Calculated properties

crystal & case & theory & remark & s-channel spin population in the atom's projector augmented-wave sphere [electrons] & α minus β p-electron population in the atom's PAW sphere [electrons] & d-orbital spin population in the atom's PAW sphere [electrons] \\
\hline
a-InGaZnO$_4$ at a low density of 5.24 g/cm³ & In atom (neighbours O at 2.06, 2.10, 2.15 and 2.16 Å; nearest metal Zn at 2.91 Å; 1.86 Å from the defect) at an O vacancy holding one H (charge 0; as H on metal; the missing O was bonded to 1 In and 2 Zn; nearest metals Zn at 1.8 Å, In at 1.9 Å, Zn at 2.1 Å, Zn at 2.5 Å and Zn at 3.2 Å) & HSE06 on r2SCAN geometries & a learned potential made the glass; this form is never the stable one in HSE06 & 0.038 & 0.037 & 0.022 \\